| Compound | Space group | Functional | Result | experiment |
|---|---|---|---|---|
| RbHg2VBr8 | No. 2 | HSE06 hybrid DFT | calculated electronic band gap 2.50 eV | - |
| TlMgSbI6 | No. 149 | r2SCAN+rVV10 | mean Tl Bader volume 33.1 Å³; mean Mg Bader volume 6.6 Å³; mean Sb Bader volume 23.2 Å³; mean I Bader volume 50.5 Å³ | - |
| NdMnSi2 | Cmcm | r2SCAN meta-GGA | C44 77.7 GPa; C55 75.7 GPa; C66 83.6 GPa | - |
| Mn17Fe12 | No. 217 | r2SCAN meta-GGA | number of 3d electrons per manganese atom in filled states 5.6; occupied Mn 3d band centre relative to EF -2.97 eV; number of 3d electrons per iron atom in filled states 6.8; occupied Fe 3d band centre relative to EF -2.82 eV | - |
| Ir4ZnAl3 | No. 166 | r2SCAN meta-GGA | ε1 at 633 nm 1.4; dielectric loss factor ε″ at 633 nm wavelength 15 | - |
| Sr2InO3F | No. 129 | r2SCAN meta-GGA | compression modulus 101 GPa | - |
| K2AgYBr6 | No. 14 | r2SCAN+rVV10 | Vzz at the Y nucleus 0.82 ×10²¹ V/m²; EFG asymmetry parameter η at the Y site 0.10 | - |
| Sc7Rh2Te2 | No. 44 | r2SCAN meta-GGA | absorption cross section per unit volume of a small sphere in water from 400 to 700 nm 16 μm²/μm³; absorption cross section per unit volume of a small sphere in water from 700 to 1350 nm 6.7 μm²/μm³ | - |
| zinc orthotellurate | No. 146 | r2SCAN meta-GGA | calculated minimum direct band gap 2.04 eV; calculated Eg^SOC 2.00 eV | - |
| MgInAlO4 | No. 91 | r2SCAN meta-GGA | number of 5s electrons per indium atom in filled states 0.6; band center ε_5s − E_VBM of occupied In states -4.53 eV; number of 5p electrons per indium atom in filled states 0.8; band center ε_5p − E_VBM of occupied In states -2.78 eV; number of 3p electrons per aluminum atom in filled states 0.6; band center ε_3p − E_VBM of occupied Al states -3.15 eV | - |
| Zr2Pt2GaSb | No. 122 | r2SCAN meta-GGA | number of 4p electrons per gallium atom in filled states 2.5; band center ε_4p − E_VBM of occupied Ga states -2.09 eV; number of 5s electrons per antimony atom in filled states 1.5; band center ε_5s − E_VBM of occupied Sb states -10.04 eV; number of 5p electrons per antimony atom in filled states 3.6; band center ε_5p − E_VBM of occupied Sb states -3.50 eV | - |
| Ti4GePN2 | P-6m2 | r2SCAN meta-GGA | CIELAB lightness L* 80; color coordinate a* 2; CIE 1976 b* coordinate 3; C*ab 3 | - |
| Rb2NiMnCl6 | No. 166 | r2SCAN+U+rVV10 | mean Rb Bader volume 27.1 Å³; mean Ni Bader volume 10.0 Å³; mean Mn Bader volume 10.7 Å³; mean Cl Bader volume 28.4 Å³ | - |
| RaSr2Mn2Si4O14 | No. 5 | r2SCAN+U | effective density of states at the valence band edge at 300 K 1.1e+21 cm^-3; energy offset ΔE to the next same-spin valence band 0.06 eV; magnitude of the VBM offset between spin channels 0.67 eV | - |
| CoVTe4 | No. 31 | r2SCAN+rVV10 | volume per atom 24.4 Å³ per atom | - |
| Rb3K3CrI8 | No. 12 | r2SCAN+U+rVV10 | size of the spin moment per chromium atom with spin-orbit interaction included 3.79 Bohr magnetons; net spin moment μS from a spin-orbit calculation 4.01 μB per formula unit | - |
| BiIn2Se4I | Pnma | r2SCAN+rVV10 | nearest-neighbour bond length d(In–Se) 2.61 angstrom; nearest-neighbour bond length d(Bi–Se) 2.72 angstrom; nearest-neighbour bond length d(In–I) 2.73 angstrom | - |
| La3RhO6 | No. 148 | r2SCAN meta-GGA | ∂Eg/∂p -40.2 meV/GPa; calculated band gap volume deformation potential 4.82 eV; calculated derivative of the smallest direct gap with respect to ln V 4.97 eV; bulk modulus 120 GPa | - |
| BiCuS2 | No. 6 | r2SCAN meta-GGA | energy above hull (E_hull) 55 meV/atom; atomisation energy per atom 3.33 eV per atom; calculated density 6.25 g/cc; formation energy E_f calculated with spin–orbit coupling (SOC) -0.246 eV per atom | BiCuS2 (Pnma): formation enthalpy = -138.2 kJ/mol (298 K, EMF); BiCuS2 (emplectite, Pnma): density = 6.38 g/cm³ (298 K) |
| cadmium orthoborate | No. 2 | r2SCAN with spin–orbit coupling | magnitude of the valence-band spin splitting 0.00 meV; valence-band linear Rashba/Dresselhaus spin-splitting coefficient 0.00 eV Å; CB spin splitting 0.00 meV; spin-splitting coefficient αCB 0.00 eV Å | - |
| rubidium hexafluoroarsenate | No. 166 | r2SCAN with spin–orbit coupling | magnitude of the valence-band spin splitting 0.00 meV; valence-band linear Rashba/Dresselhaus spin-splitting coefficient 0.00 eV Å; CB spin splitting 0.00 meV; spin-splitting coefficient αCB 0.00 eV Å | - |
| YPd2Ge2 | No. 139 | r2SCAN meta-GGA | DOS at EF 0.47 per eV per atom | - |
| Rb2PuBr4F2 | No. 12 | r2SCAN+rVV10 | me*[010] 7.6 m0 | - |
| NiPt12Ga3 | No. 123 | r2SCAN meta-GGA | volume per atom 14.8 Å³ per atom | - |